Computed values

NaLi2P [R3m] by DFT (LDA) (remark: doubtful) → hole mass (harmonic mean over directions) 0.382 m_e